First-principles data

| Formula | Space group | System | Theory | Remark | Result |
|---|---|---|---|---|---|
| BeGa₂GeN₄ | Pmn2₁, No. 31 | - | r2SCAN | - | enthalpy of formation -0.7 eV/atom |
| CuMgV2O6 | P2/c | - | r²SCAN+U | - | density 4.36 g/cm³; formation energy ΔEcp relative to the most competing phases 8 meV/atom |
| NaCu₂Mg₂CrV₄O₁₆ | C2/m, No. 12 | - | r2SCAN | - | enthalpy of formation -2.3 eV/atom |
| Gd2SnO4 | P21/c | - | r²SCAN+rVV10 | - | largest atomic magnetic moment 6.86 μB; saturation magnetic polarisation Js 0.00 T; energy advantage of parallel spin alignment over the best alternative arrangement -4 meV per magnetic atom |
| WFe | Pm3̄m, No. 221 | - | r2SCAN | - | bulk modulus B0 251 GPa |
| Ti3Cr2Mn3C3 | P4/mmm | - | PBEsol | the magnetic order is undecided | largest atomic magnetic moment 1.89 μB; saturation magnetic polarisation Js 0.15 T; absolute value of the spin polarization at EF 3 % |
| Mo₃Cr | P4/nmm, No. 129 | (214) face | r2SCAN | - | surface energy 3.0 J m⁻² |
| MoMnIr₆ | P6̄m2, No. 187 | - | r²SCAN+rVV10 | - | density 19.25 g/cm³; formation energy ΔEcp relative to the most competing phases 4 meV/atom; energy of cohesion 7.18 eV/atom; density of states at the Fermi level 0.60 per eV per atom |
| NaCaBi | P4/nmm | (110) surface | r2SCAN | may be polar | surface energy 0.6 J m⁻² |
| HfTaFe₄Sn₂ | P4/mmm, No. 123 | - | r2SCAN | - | enthalpy of formation -0.1 eV/atom |
| LiSm₂YTe₅ | C2/m, No. 12 | - | r2SCAN | - | density 5.69 g/cm³; formation energy ΔEcp relative to the most competing phases 11 meV/atom |
| ScNb₂Pd | Pmma, No. 51 | - | r2SCAN | - | enthalpy of formation -0.4 eV/atom |